Computed values

TPSS run on orthorhombic Ta3Ru3Pd2 in Pmmm, No. 47, -2.25% isotropic strain within the (100) plane finished: calculated E_g = 0.00 eV
N12 run on rhombohedral Ga3AlBSb5 in R3m, No. 160 finished: DOS within ~0.2 eV of E_F = 0.037 states/eV per atom
PET-MAD-S 1.6 (machine-learned potential) run on trigonal Pt7Ge2Si2 in P3m1, No. 156 finished: volume per atom = 16.6 A^3/atom
optB88-vdW run on tetragonal HfTiMoPd in P4mm, No. 99 finished: volume per atom = 17.0 A^3/atom
r2SCAN run on trigonal HgS (mercuric sulfide) in P3m1, No. 156 finished: formation energy from the elements = -0.19 eV atom⁻¹; vs observed: HgS (α (cinnabar), P3121): formation enthalpy = -58.2 kJ/mol (298 K)
MACE-MPA-0 (machine-learned potential) run on ilmenite-type zinc tin trioxide in R-3, No. 148 finished: volume per atom = 11.9 A^3/atom
r2SCAN run on rhombohedral KScSSe in R3m, No. 160 finished: volume per atom = 24.6 A^3/atom
r2SCAN run on monoclinic Pd2PtC2 in C2, No. 5, -4.5% isotropic strain within the (010) plane finished: volume per atom = 12.2 A^3/atom
MACE-MPA-0 (machine-learned potential) run on tetragonal Sr2Pd4As3Pb in P-4m2, No. 115, -0.75% isotropic strain within the (110) plane finished: E_strain = 0.691 meV per atom, average of the two in-plane principal stresses (tension taken as positive) = -0.682 GPa
PBEsol run on rhombohedral ordered Si0.375Ge0.625 in R3m, No. 160 finished: formation energy from the elements = 0.01 eV atom⁻¹
TASK run on cubic LiLaNiSi in F-43m, No. 216 finished: m_e* = 0.62 mₑ
TPSS run on tetragonal TiNi4Al5 in P4/mmm, No. 123, +2% isotropic strain within the (001) plane finished: DOS within ~0.2 eV of E_F = 0.497 states/eV per atom, E_strain = 6.217 meV per atom, average of the two in-plane principal stresses (tension taken as positive) = 4.020 GPa
WC run on Fe2MnPd in Fm-3m finished: magnetic moment per atom = 2.36 μ_B/atom
MACE-MPA-0 (machine-learned potential) run on Y3NiIn5 in P-62m finished: volume per atom = 23.9 A^3/atom
HSEsol run on tetragonal Sc4RuIr in I422, No. 97, under an applied pressure of 4 GPa finished: calculated E_g = 0.00 eV
MACE-MPA-0 (machine-learned potential) run on rhombohedral PbBiSbB2O7 in R3, No. 146 (remark: without LO-TO splitting) finished: maximum zone-center phonon frequency (no LO-TO splitting) = 896 1/cm